Computed values

According to r2SCAN, amorphous Si₀.₅₆B₀.₃Zr₀.₀₉Al₀.₀₅O₁.₄₂N₀.₂₇ (remark: a learned potential made the glass) has a low-frequency dielectric constant of 5.444.
According to r2SCAN, amorphous Al₂O₃-doped SiO₂ (13.6 mol% Al₂O₃) (remark: a learned potential made the glass) has a low-frequency dielectric constant of 4.269.